Calculated properties

Compound, Symmetry, Functional, Formation energy from the elements [eV atom⁻¹]
TiZnNa2Te4, I-4, DFT-PBEsol, -0.6
Zr2Ti2Zn, Cmmm, DFT-PBEsol, -0.1